Calculated properties

r2SCAN ΔSCF on r2SCAN+rVV10 geometries predicts that a Cl atom (bonded to Mo, and to Si of the surface; one of 4 alike) of intact adsorbed MoCl5 on adsorbate-free Si(100) with buckled Si-Si dimers in a p(2×2) arrangement (coverage 0.85 × 10¹⁴ cm⁻²) (remark: not checked against measurements; may be in another magnetic state; at best metastable, as a reacted form is lower) has an initial-state component of the Cl 2p3/2 binding energy shift with respect to Cl bound to H in gaseous HCl of 1.10 eV.

HSE predicts that a defect pair of Si substituting for Hf and Si substituting for Hf in monoclinic HfO$_{2}$ (P2$_{1}$/c) (net spin moment: 0 μB for charge 0, 1 μB for charge -1) (remark: one charge is never the lowest (negative U); one vibration describes it poorly; such values missed their lab check) has a Huang–Rhys factor S for relaxation in charge state 0 from the geometry of charge state -1 of 52, an effective phonon energy ħΩ in charge state 0, along the 0/-1 configuration coordinate of 46 meV and an effective phonon energy ħΩ in charge state -1, along the 0/-1 configuration coordinate of 31 meV.

r²SCAN gives the Ta interstitial in ordered Mg$_{0.125}$Zn$_{0.875}$Se (F-43m) (chemically ordered alloy) a Bader charge on Ta for defect charge state q = +5 of 1.83 e, a Bader charge on Ta for defect charge state q = +3 of 1.49 e, a Bader charge on Ta for defect charge state q = +2 of 1.22 e and a Bader charge on Ta for defect charge state q = +1 of 1.11 e.

harmonic transition-state theory on rev-vdW-DF2 gives Al(CH$_{3}$)$_{3}$(a) → Al(CH$_{3}$)$_{2}$(a) + CH$_{3}$(a) on Al-terminated Al$_{3}$Ti(110) with 3.6 adsorbed CH$_{3}$CH(CH$_{3}$)O per nm² (periodic surface cell of 1.4 square nanometres) (remark: this method missed its lab check on clean surfaces' barriers; an adsorbed state may be short-lived; the saddle has no imaginary mode on a rigid slab; the layer rearranges into a higher form than its reference, and a lower one may exist) a log10 of the forward rate constant in s⁻¹ at 200 °C of 2.6, a log10 of the forward rate constant in s⁻¹ at 300 °C of 3.8 and a log10 of the forward rate constant in s⁻¹ at 400 °C of 4.6.

TASK predicts that interstitial O near the interface of SiO2 on Si(001) under 1.5% biaxial tension (8.3 Å into the Si from interface 1, bonded to 2 Si at charge 0) (remark: one site in one model; shallow levels aren't counted) has an equilibrium charge state for any Fermi level position in the Si gap of 0.00 e.

HSE predicts that a defect pair of the vacancy and a substitutional N impurity in diamond-cubic Ge (at the measured lattice, charge 0, spin 1/2, about Cs symmetry, nucleus: Ge with 3 Ge at 2.45 to 2.47 Å, with the most spin) (remark: probably depends on the cell's size; sensitive to the k-mesh; rough, as it's sensitive to the k-mesh; the isotropic part lacks core polarization) has a germanium-73 hyperfine tensor eigenvalue closest to zero of -155 MHz, a germanium-73 hyperfine tensor eigenvalue with the middle absolute value of -155 MHz and a principal component of A(⁷³Ge) with the largest absolute value of -205 MHz.

HSE06 on r2SCAN geometries gives a Zn atom (bonded to 4 O; 2.33 Å from the defect) at interstitial H (charge -1; as a hydroxyl; nearest metals Zn at 2.3 Å, Zn at 2.4 Å, Zn at 2.5 Å, Ga at 2.5 Å and Zn at 2.7 Å) in non-crystalline Ga-Zn oxide of metal composition Ga:Zn = 1:5 (remark: such values missed their lab check; a learned potential made the glass; metals trap two of the electrons, and in HSE06 such forms are almost never as stable as charge +1; includes a lasting rearrangement of the glass) a ⁶⁷Zn C_Q of 15.8 MHz.

rev-vdW-DF2 predicts that H$_{2}$ adsorbate on Ru(10-15) predosed with 3.0 tmm per square nanometre (1.35 nm² cell, tmm: trimethylenemethane) (remark: the search may have missed a lower arrangement of the layer) has a nearest-neighbour H_ads–Ru_surf distance of 1.73 Å and a H–H bond length in the adsorbate of 0.93 Å.

r2SCAN+rVV10 gives single Hf atom on freestanding 1H-MoTe$_{2}$ monolayer with an Te divacancy formed by removing the top and bottom Te atoms of one column (remark: this method missed its lab check; the saddle is unconfirmed) a saddle-point energy for passing through, measured from the free-atom limit of -5.44 eV, a transition-state energy for passing through the sheet, relative to bulk Hf of 1.25 eV and an energy of the penetration transition state referenced to the adatom on the pristine sheet of -3.29 eV.

rev-vdW-DF2 predicts that an ordered monolayer of the carboxylic acid C12H25NO2 (R-COOH → RCOO* + ½ H2, R = 11-aminoundecyl) on clean gold (111) surface (3.92 × 10¹⁴ molecules/cm², 2 per cell) (remark: not checked against measurements; without the herringbone reconstruction) has a reaction energy per molecule relative to the uncoated surface and gas-phase molecules (negative = favorable) of -0.70 eV, a grafting energy per unit area from the vapour onto the ungrafted surface (negative = favourable) of -2.7 eV/nm² and a substrate workfunction (WF) before SAM deposition of 5.49 eV.

rev-vdW-DF2 gives Al(CH$_{3}$)Cl/Ni$_{2}$Al$_{3}$(10-11) (Al-terminated) a work function change upon adsorption at one adsorbate per 1.21 nm² of 0.24 eV and a highest harmonic wavenumber of the adsorbate of 3014 cm⁻¹.

r²SCAN predicts that the B interstitial in Ta$_{2}$N (P-31m) (another low-energy configuration, substitutional B on the N sublattice with the ejected N left off-lattice, B with 6 Ta and 1 N neighbors and 0.13 Å from the closest N site of the perfect crystal) (remark: not checked against measurements; the lowest interstitial has a host atom off its site, which may take a high barrier to reach) has an energy above the r2SCAN most stable configuration, 6-fold Ta-coordinated B with host N shifted from its lattice positions, ZPE not included of 0.07 eV.

r²SCAN gives an extra Pt atom in hydrogenated amorphous silicon nitride (SiN:H) with 20% H (charge +2, mean over cells' lowest sites) (remark: this method missed its lab check; the glass is a bond-switching model; charge or spin leaves the guest in some cells) a minimum interatomic distance to Pt of 1.56 Å.

GGA-PBEsol predicts that calcium- and zirconium-codoped wurtzite AlN, with 16.7% and 16.7% of cation sites occupied, respectively ((0001) film, -3% biaxial strain, Al$_{32}$Ca$_{8}$Zr$_{8}$N$_{48}$ SQS cell, homogeneous polarization switching via the h-BN-like structure) (remark: not checked against measurements) has an energy of the polarization-reversed state with respect to the starting state, for a fixed dopant arrangement of -13.9 meV per formula unit and a half of the polarisation reversal 2P_s along the c-axis of 127.6 μC cm⁻².

DD-r2SCAN predicts that Mn substituting for Ge in rutile GeO$_{2}$ (net spin moment: 3 μB for charge 0, 4 μB for charge -1) (remark: such barriers missed their lab check, and real ones can be far lower) has a classical e⁻ capture barrier (CCD curve crossing, q$_{initial}$ = 0) of 0.17 eV, a ΔE$_{b}$ for e⁻ capture (Marcus), initial charge state 0 of 0.21 eV, a height of the crossing point above the initial-state minimum in the configuration coordinate diagram, hole capture at q = -1 of 0.70 eV and a non-radiative hole-capture barrier by Marcus theory, starting from charge state -1 of 0.53 eV.

GGA-PBEsol gives a single Co adatom at a close-packed step of Rh(100) (remark: the same calculation in r2SCAN+rVV10 missed its lab check on metal adatoms) an adsorption energy at the step foot, relative to the free atom (negative = bound) of -5.481 eV.